First-principles data

Formula, Space group, Theory, Remark, Result
VTa2O6, "P4_2/mnm, no. 136", HSE06, -, E_f -2.90 eV atom⁻¹
Mg2IrO4, C2/m, r2SCAN, -, E_f -1.99 eV atom⁻¹
Sc2Ge, Pmma, r2SCAN, the magnetic order is undecided, net magnetization 0.00 μ_B/atom
AlMn4Ti5, "P4/m, no. 83", r2SCAN, -, density ρ 5.70 g/cc; cohesive energy per atom 4.18 eV atom⁻¹; DOS at the Fermi level 0.676 per eV per atom
NaCl-type LiI, -, r2SCAN, -, ΔE (zinc blende − this structure) -22 meV per atom
Zn2MnWS6, P-3, r2SCAN+rVV10, the magnetic order is undecided, max. atomic moment 3.32 μB; saturation magnetic polarisation J_s 0.05 T; absolute value of the spin polarization at E_F 52 %; FM stabilisation energy against the most favourable competing order -5 meV per magnetic atom
Ni3WP5, "R3m, no. 160", r2SCAN+rVV10, -, E_f -0.39 eV atom⁻¹
Cu4Y3ErGe4, "P6_3mc, no. 186", r2SCAN, -, density ρ 7.15 g/cc; formation energy ΔE_cp relative to the most competing phases 3 meV per atom; DOS at the Fermi level 0.27 per eV per atom